DFT results

hybrid DFT (HSE06) run on monoclinic zirconium dioxide, complex formed by a Ta dopant on a Zr site and H in an interstitial position, charge +1, spin 1/2, about C1 symmetry, nucleus: Zr with 7 O at 2.05 to 2.26 Å, 3.54 Å from the atom with the most spin (remark: hardly checked against measurements for such a metal; this charge is never the stable one; the isotropic part lacks core polarization) finished: axial hyperfine parameter b of ⁹¹Zr (defined by A∥ = a + 2b) = 0.52 MHz